DFT results

(110)-stacked superlattice of perovskite-structured SrTiO3 and BaTiO3, 1/3 cation-layer stacking, stress-free
functional: HSE06 on r2SCAN+rVV10 geometries
remark: not checked against measurements
energy with respect to 0.25 SrTiO3 + 0.75 BaTiO3 in their perovskite phases: 18.8 meV per formula unit

perovskite-phase SrTiO3 with Ba occupying 6 of the Sr sites in 8 formula units, single SQS, relaxed to zero stress
functional: PBEsol
remark: not checked against measurements
energy with respect to 0.25 SrTiO3 + 0.75 BaTiO3 in their perovskite phases: 10.9 meV per formula unit